1. 2×1-reconstructed Si(100) with both atoms of each dimer terminated by one H apiece, reaction AcOH → OAc* + H* (by O-H scission, opening one of the surface's Si-Si bonds; AcOH = acetic acid), 1.18 nm² cell: r2SCAN+rVV10 length of the new H-Si bond in the product 1.48 Å, length of the new O-Si bond in the product 1.70 Å